HSE06 hybrid DFT predicts that SnCoLiNaO4 in P2/m has a mean nearest-neighbour (NN) distance of sodium for a coordination number of 6 of 2.323 Å and a mean nearest-neighbour (NN) distance of lithium for a coordination number of 6 of 2.347 Å.
r2SCAN meta-GGA gives Na2KH2F in Amm2 a mean nearest-neighbour (NN) distance of sodium for a coordination number of 6 of 2.492 Å.